{"formula": "CdZn3Se4", "sg": "P-4m2", "case": "+1.5% biaxial strain in the (110) plane", "xc": "MS-PBEl", "atomic volume [Å^3/atom]": 25.1}
{"formula": "VFeO3", "sg": "R3c", "xc": "hybrid DFT (HSE06)", "highest spin magnetic moment among all atomic sites [μ_B]": 4.145, "energy relative to the composition-weighted average of Fe2O3 and V2O3 in their R-3c forms [meV atom⁻¹]": -176.5}
{"formula": "ordered GeS0.5Te0.5", "sg": "R3m", "case": "pressurized to 2 GPa", "xc": "rVV10", "minimum optical phonon frequency ω_min at the Γ point (imaginary modes negative) [cm⁻¹]": 63.80}
{"formula": "ordered Sn0.5Ge0.25Si0.25", "sg": "Pmm2", "case": "-2.25% strain along the [010] axis, no transverse cell relaxation", "xc": "rMS-RPBEl", "average DOS within approximately ±0.2 eV of the Fermi level [states/eV per atom]": 0.042, "strain-induced change in total energy [meV atom⁻¹]": 6.161, "tension-positive uniaxial stress [GPa]": -2.949}
{"formula": "HfZr2Co3Ni3Ga3", "sg": "Imm2", "xc": "TM", "magnetization M [μ_B/atom]": 0.45}
{"formula": "BaSrPt2Ge6", "sg": "Amm2", "xc": "hybrid DFT (HSE06)", "atomic volume [Å^3/atom]": 21.0}
{"formula": "CsNaPH", "sg": "P3m1", "xc": "MACE-MPA-0 (machine-learned potential)", "elastic tensor component C44 [GPa]": 8.11, "Poisson's ratio νH in the Hill approximation": 0.235, "longitudinal acoustic velocity (polycrystalline average) [km s⁻¹]": 3.218, "vt (polycrystal) [km s⁻¹]": 1.894, "Debye temperature (elastic) [K]": 206.8}
{"formula": "Ti2CoIr3", "sg": "R-3m", "xc": "SevenNet-0 (machine-learned potential)", "atomic volume [Å^3/atom]": 14.8}
{"formula": "Mg6InSn", "sg": "P4/mmm", "xc": "optB88-vdW", "average DOS within approximately ±0.2 eV of the Fermi level [states/eV per atom]": 0.435}
{"formula": "MnAgZnIn", "sg": "P4mm", "case": "-1.5% uniaxial strain parallel to [110]", "xc": "AM05", "atomic volume [Å^3/atom]": 15.9}
{"formula": "BaMgTe2", "sg": "Pnma", "xc": "rVV10", "calculated Eg [eV]": 1.62}
{"formula": "NbAuLi", "sg": "Cmme", "xc": "DFT (r2SCAN)", "remark": "without LO-TO splitting", "highest Γ-point phonon frequency [cm⁻¹]": 350}